Calculated properties

r²SCAN+rVV10 gives monoclinic molybdenyl nitrate [No. 14] a ΔE(VB1–VB2) of 0.00 eV.
r²SCAN+rVV10 predicts that triclinic Cs$_2$NbBrCl$_6$ [No. 2] has a ΔE(VB1–VB2) of 0.14 eV.
r²SCAN+rVV10 gives orthorhombic Cs$_3$AuI$_2$ [No. 71] a ΔE(VB1–VB2) of 0.60 eV.
r²SCAN gives rhombohedral ScInS$_2$ [No. 160] a ΔE(VB1–VB2) of 1.10 eV.
r²SCAN+rVV10 predicts that monoclinic RbTlAgCl$_3$ [No. 11] has a ΔE(VB1–VB2) of 0.22 eV.
r²SCAN+rVV10 predicts that rhombohedral Na$_2$BaSrBr$_6$ [No. 146] has a ΔE(VB1–VB2) of 0.01 eV.
r²SCAN gives monoclinic Na$_2$Ba$_3$(CN$_2$)$_4$ [No. 14] a ΔE(VB1–VB2) of 0.00 eV.
r²SCAN predicts that TmScO2Te [P21/m] has a ΔE(VB1–VB2) of 0.53 eV.
r²SCAN+rVV10 predicts that tetragonal NH$_4$TlCl$_4$ [No. 88] has a ΔE(VB1–VB2) of 0.00 eV.
r²SCAN predicts that monoclinic Sr$_2$BiSbO$_6$ [No. 14] has a ΔE(VB1–VB2) of 0.00 eV.
r²SCAN gives orthorhombic dicalcium aluminate [No. 46] a ΔE(VB1–VB2) of 0.40 eV.
r²SCAN predicts that orthorhombic Ge$_2$SiO$_6$ [No. 72] has a ΔE(VB1–VB2) of 0.13 eV.
r²SCAN+rVV10 gives orthorhombic C$_{18}$H$_{10}$N$_2$S$_2$ [No. 31] a ΔE(VB1–VB2) of 0.00 eV.
r²SCAN gives monoclinic OsSbS [No. 14] a ΔE(VB1–VB2) of 0.00 eV.
r²SCAN gives monoclinic RaBi$_2$F$_8$ [No. 12] a ΔE(VB1–VB2) of 0.35 eV.
r²SCAN predicts that Nd2O2(CN2) [P-3m1] has a ΔE(VB1–VB2) of 0.00 eV.